Simulation summary

When Cl trapped at a vacancy in Ag [Fm-3m] (vacancies in equilibrium, under 1 bar each of HCl and H2, if no compound forms) is calculated with r²SCAN (remark: not checked against measurements), the log10 of the chlorine solubility (atoms per host atom) at 100 °C is -16.8, the log10 of the chlorine solubility (atoms per host atom) at 400 °C is -11.1 and the log10 of the chlorine solubility (atoms per host atom) at 800 °C is -8.3.
When interstitial Cl in Ni2Al3 [P-3m1] (under 1 bar each of HCl and H2, if no compound forms) is calculated with RPBE on rescaled r2SCAN geometries (remark: not checked against measurements; the lowest interstitial has a host atom off its site, which may take a high barrier to reach; in the undisturbed crystal it would dissolve less, bind to vacancies much more strongly and perhaps move faster), the log10 of the chlorine solubility (atoms per host atom) at 100 °C is -44.3, the log10 of the chlorine solubility (atoms per host atom) at 400 °C is -26.5 and the log10 of the chlorine solubility (atoms per host atom) at 800 °C is -18.1.
We ran RPBE on rescaled r2SCAN geometries on a Cl interstitial in molybdenum monophosphide [P-6m2] (under 1 bar each of HCl and H2, if no compound forms) (remark: not checked against measurements) and found that its log10 of the chlorine solubility (atoms per host atom) at 100 °C is -107.8, its log10 of the chlorine solubility (atoms per host atom) at 400 °C is -62.4 and its log10 of the chlorine solubility (atoms per host atom) at 800 °C is -41.2.
When a Cl interstitial in dinickel silicide [Pnma] (under 1 bar of Cl2, if no compound forms) is calculated with r2SCAN+rVV10 on rescaled r2SCAN geometries (remark: not checked against measurements; the small cell strains the interstitial, raising its energy), the log10 of the chlorine solubility (atoms per host atom) at 100 °C is -85.6, the log10 of the chlorine solubility (atoms per host atom) at 400 °C is -49.7 and the log10 of the chlorine solubility (atoms per host atom) at 800 °C is -33.0.
We ran RPBE on rescaled r2SCAN geometries on a Cl interstitial in Ti2AlN [P63/mmc] (under 1 bar of Cl2, if no compound forms) (remark: not checked against measurements) and found that its log10 of the chlorine solubility (atoms per host atom) at 100 °C is -37.4, its log10 of the chlorine solubility (atoms per host atom) at 400 °C is -23.1 and its log10 of the chlorine solubility (atoms per host atom) at 800 °C is -16.4.